Formula; Functional; Remark; Electronic dielectric constant; Total static dielectric constant
amorphous 77.6SiO2-22.4Na2O (mol%); r²SCAN+rVV10; a learned potential made the glass; 2.19; 5.70
a-(Bi2O3)0.117(SiO2)0.112(TeO2)0.771; r²SCAN+rVV10; a learned potential made the glass; 4.44; 22.0
amorphous Hf74Sr26 oxide; r²SCAN+rVV10; a learned potential made the glass; 3.97; 16.5
amorphous Zr50Ti39Nb11 oxide; r²SCAN+rVV10; a learned potential made the glass; 4.97; 26.0
a-Si0.79Al0.21O1.219N0.451; r²SCAN+rVV10; a learned potential made the glass; 2.67; 5.50
a-(SnO2)0.484(Ga2O3)0.137(ZnO)0.273(Al2O3)0.106; r²SCAN+rVV10; a learned potential made the glass; 3.81; 13.7
a-B74N26 (density 2.911 g/cm³); r²SCAN+rVV10; a learned potential made the glass; 14.7; 24.2
amorphous Hf67Al18La15 oxide; r²SCAN+rVV10; a learned potential made the glass; 4.09; 18.6